[vdW-DF2] tetrakis(dimethylamido)hafnium adsorbed on bare Pt(111), coverage 0.94 per nm², intact: closest bonding distance of adsorbate Hf to surface Pt = 2.92 Å